First-principles data

Compound	Space group	System	Theory	Remark	Result
layered hexagonal (held flat) BeO with Zn on 16.7% of the cation sites	-	stress-free, one quasi-random Be40Zn8O48 cell	r2SCAN meta-GGA	not checked against measurements	energy relative to the wurtzite phase 243.3 meV per formula unit
non-crystalline In-Ga oxide of metal composition In:Ga = 1:5	-	O atom (bonded to 1 In and 2 Ga at 1.90 to 2.26 Å), quenched sample no. 4, free of defects	HSE06 on r2SCAN geometries	such values missed their lab check; a learned potential made the glass	quadrupole coupling C_Q of ¹⁷O 1.92 MHz
a-In–Ga–Zn–O with cation ratio In:Ga:Zn = 2:3:1	-	O atom (bonded to 1 In, 1 Ga and 1 Zn; 3.01 Å from the defect) at an O vacancy with one H 2.5 Å away (charge -1; as H on metal; the missing O was bonded to 2 In, 1 Ga and 1 Zn; the metals nearest to the vacant site are In at 1.6 Å, Ga at 1.7 Å, Zn at 2.3 Å, In at 2.6 Å and In at 3.5 Å)	r2SCAN meta-GGA	such values missed their lab check; a learned potential made the glass; metals trap two of the electrons, and in HSE06 such forms are almost never as stable as charge +1	quadrupole coupling C_Q of ¹⁷O 5.37 MHz; field-gradient asymmetry η 0.42
Si dangling-bond defect with one Si-O and two Si-Si back bonds near the interface between the HfO2/SiO2 gate dielectric and Si(001) (model 2)	-	0.5 Å into the Si from interface 4, the lower (001) face of Si against SiO2, total charge 0, reaction: Si-H → H in one of that atom's back bonds	r2SCAN meta-GGA	one path at one site in one model; the same calculation in HSE06 missed its lab check	forward barrier 1.95 eV; reverse barrier 0.09 eV; reaction energy (final less initial state) 1.87 eV
hydroxylated (-111) surface of monoclinic HfO2 (2.3 terminal OH/nm², 2.3 bridging OH/nm², 2.3 H2O/nm²)	-	surface O atom (bonded to N of the adsorbate; 1.4 Å above the adsorbate-free surface's top heavy atom) beside reacted NF3 (split into FNO (with O from the slab, with no bond to the surface) and 2 × F (on Hf)), surface coverage 0.76 nm⁻²	r2SCAN+rVV10	other products may be lower	bond length O-N (to the adsorbate) 1.10 Å
an α-In2Se3-type monolayer of In2SeTe2 (Se-In-Te-In-Te from the bottom)	-	the polar form is the one with its fourfold metal below, in a form with the polarity reversed, on its own relaxed lattice	r2SCAN meta-GGA	not checked against measurements; rough, as the gap is nearly or fully closed	energy relative to the polar form 10.60 meV per 5-atom cell
near-interface V_Ga at the Al2O3/In0.5Ga0.5As(001) interface, As-terminated	-	8.3 Å into the In0.5Ga0.5As from interface 1, the upper As-terminated (001) face of In0.5Ga0.5As against Al2O3, at a site bonded to 4 As, Fermi level at the VBM of In0.5Ga0.5As, against α-Ga	r2SCAN meta-GGA	one site in one model; not converged with the cell's size; a broken-symmetry spin state; not checked against measurements	formation energy (charge -1) 3.70 eV
second transition state of the Si-N bond-breaking wet-etch reaction of SiF3-NHSiH3 (SiN_x cluster model) with aqueous NH2O⁻	-	3 further explicit waters, etchant at 1 mol/L, associative path; at this point: Si-O forms	B3LYP-D4/C-PCM	-	Si-N distance (bond to the leaving group) 1.732 Å; magnitude of the imaginary frequency 219 cm-1; Si-O distance (forming bond) 2.184 Å; angle between the forming bond and the bond to the leaving group 154 degrees
rutile tin dioxide	-	Co replacing Sn, lowest-energy configuration for each charge state	HSE06 hybrid DFT	the spin is unsure; the supercell may bias an open shell's anisotropy; not checked against measurements	change in formation energy at a hydrostatic volume change of -1.5% (charge +1, Fermi level at the valence band top) -206 meV; change in formation energy at a hydrostatic volume change of +1.5% (charge +1, Fermi level at the valence band top) 189 meV; change in formation energy at -2% biaxial strain in the (001) plane (charge +1, Fermi level at the valence band top) -352 meV; change in formation energy at +2% biaxial strain in the (001) plane (charge +1, Fermi level at the valence band top) 218 meV; change in formation energy at -1% strain under uniaxial stress along [100] (charge +1, Fermi level at the valence band top) -33 meV; change in formation energy at +1% strain under uniaxial stress along [100] (charge +1, Fermi level at the valence band top) 27 meV
Y,W-codoped polar orthorhombic HfO2 (Pca2₁) with 6.25% Y and 3.12% W on the cation sites	-	σ = 0, single SQS configuration, Hf29Y2WO64	r2SCAN meta-GGA	not checked against measurements	mean optical permittivity 4.74
Si-N bond scission by aqueous HF in SiF3-N(SiH3)2 (a model cluster for Si3N4)	-	extra explicit waters: 6, etchant: 1 M, mechanism: associative	PBE0-D3(BJ)/SMD//B3LYP-D4	this method missed its lab check; the change with temperature is unreliable; ωB97M-V's Si-N barriers are far below those from measured etch rates	log10 of the Eyring rate per bond in s⁻¹ (80 °C, 1 mol/L of etchant) 6.4
aluminum nitride	-	pair made of C replacing N and Mg replacing Al, lowest-energy configuration for each charge state	DD-r2SCAN	the spin is unsure; not checked against measurements	transition level above valence band (0/-1) 1.75 eV; pressure coefficient of the transition level's height above the valence band (0/-1) 0 meV/GPa; pressure coefficient of the transition level's depth below the conduction band (0/-1) 44 meV/GPa
SiMe3Cl adsorbed on hydroxylated tetragonal SrTiO3(001), SrO-ended, with 3.3 OH that bridge two Sr and 3.3 lattice OH per nm²	-	intact molecule, surface coverage 0.83 nm^-2	ωB97M-V//r2SCAN+rVV10	not checked against measurements; the real surface's reconstruction is left out; the surface is metastable, as it has a lower form; at best metastable, as a reacted form is lower in r2SCAN+rVV10	adsorption energy (negative if bound) -0.62 eV
beta-silicon nitride	#176	pair made of Ti replacing Si and interstitial H, total magnetic moment 1 μB for q = 0 and 0 μB for q = -1, metastable configuration at q = 0	r2SCAN meta-GGA	a lower electronic state was found; from an extrapolated curve; such values missed their lab check	relaxation energy (charge 0, from the geometry of charge -1) 1.43 eV
zero-bias junction of w-Al0.67Sc0.33N(0001) with Ti-terminated TiN(111) on both sides	-	film 8 cation planes thick, ordered alloy, zigzag chains of the rarer cation, NaCl-structure TiN coherently strained to the film, abrupt single-domain model, W-substituted first metal plane of the top electrode, P away from the top interface	PBEsol on r2SCAN+rVV10 geometries	not checked against measurements; the electrode is strained by up to 5.6%; an electrode reconstructed	out-of-plane electric field in the film (negative if it opposes the polarization) 5.1 MV/cm
H_i in a-In-Zn-O (In:Zn = 1:5)	-	150-atom model no. 4, E_F = E_CBM, chemical potential from ½H2	DD-PBE0	a learned potential made the glass; the activation energy is too high, to judge by measurements	lowest formation energy plus long-range migration barrier (charge +1) 0.26 eV
amorphous In-Zn oxide (In:Zn = 2:1)	-	O atom (bonded to 2 In and 2 Zn; 3.78 Å from the defect) at interstitial H (charge +1; as a hydroxyl; nearest metals In at 2.6 Å, In at 2.6 Å, In at 2.7 Å, Zn at 2.8 Å and Zn at 2.9 Å)	r2SCAN meta-GGA	such values missed their lab check; a learned potential made the glass	quadrupole coupling C_Q of ¹⁷O 2.96 MHz; field-gradient asymmetry η 0.65
rock salt GaN with P on 4.17% of the anion sites	-	relaxed lattice, Ga48P2N46 simulation cell	r2SCAN+rVV10	-	effective coordination number of Ga 4.5; mean bond length of Ga 2.037 Å; effective coordination number of N 4.5; mean bond length of N 2.033 Å; effective coordination number of P 5.1; mean bond length of P 2.426 Å
Ir self-diffusion along the coincidence interface of Ir(111) with O-terminated α-quartz SiO2(0001)	-	commensurate 13:4 interface supercell, rotated 13.9°, SiO2 strained -0.4%/-0.4%	r2SCAN meta-GGA	this method missed its lab check; an idealized interface; metastable, as the host can rebuild around the defect	activation energy including any defect formation (along [-101]) 2.43 eV; activation energy including any defect formation (along [1-21]) 2.43 eV; activation energy in the easiest direction minus the bulk's -1.90 eV
hydrogenated amorphous carbon (a-C:H, 36 at.% H, C96H54 cell)	-	reaction C=C + HCl → C(Cl)-CH of one molecule with one C=C bond, at one 1.34 Å bond picked for a low transition state, with the attacked C bonded to 3 C, and the double bond's other C to 1 H and 2 C at angles of 119° and 126° to the bond	rev-vdW-DF2 on r2SCAN+rVV10 geometries	the same calculation in r2SCAN+rVV10 missed its lab check on reaction energies; the glass is a bond-switching model	reaction energy (from the free gas and the empty glass, negative if favourable) -0.51 eV
gas-phase formation of Hf(HCOO)I3 and HI from HfI4 and HCOOH by protonolysis	-	-	PBE0-D3(BJ)//ωB97X-D3(BJ)	the same calculation in ωB97M-V missed its lab check on transition metals' reaction enthalpies	reaction enthalpy at 298 K -2.0 kJ/mol
gaseous SbCl2(NCO)	-	name: dichloro(isocyanato)antimony	G0W0@ωB97X-D3(BJ)//ωB97X-D3(BJ)	not checked against measurements	binding energy of occupied level 2 (counted from the highest, with levels of like energy grouped) 11.4 eV; binding energy of occupied level 3 (counted from the highest, with levels of like energy grouped) 11.6 eV; binding energy of occupied level 4 (counted from the highest, with levels of like energy grouped) 11.9 eV; binding energy of occupied level 5 (counted from the highest, with levels of like energy grouped) 12.3 eV; binding energy of occupied level 6 (counted from the highest, with levels of like energy grouped) 12.7 eV; binding energy of occupied level 7 (counted from the highest, with levels of like energy grouped) 13.2 eV
vacancy-compensated Zr-doped AlN in the layered hexagonal phase, kept flat, with 6.25% Zr and 2.08% vacancies per cation site	-	film constrained in plane to the (0001) net of the wurtzite phase, equibiaxial strain +2%, alloy modeled by one Al44Zr3N48 SQS	r2SCAN meta-GGA	not checked against measurements	lattice constant a 3.216 Å; lattice constant c 4.345 Å
copper	#225	(100) cleavage through a layer of substitutional Zr on Cu sites, Zr areal density 3.92 nm⁻², i.e. 1 per 4 in-plane primitive cells, uncharged cell, interlayer spacing 1.79 Å at the cut	RPBE on rescaled r2SCAN geometries	not checked against measurements	change in the rigid work of separation per Zr atom (from the pure crystal's) 0.26 eV; peak traction (in rigid separation, estimated at r2SCAN's peak opening) 18.2 GPa; relative change in the peak traction (from the pure crystal's, estimated at r2SCAN's peak opening) -0.5 %